ZnInGaO₄ (No. 160), point defect Ca_Ga / DD-RSH-CAM / off-center displacement of Ca (charge state +1) 0.18 Å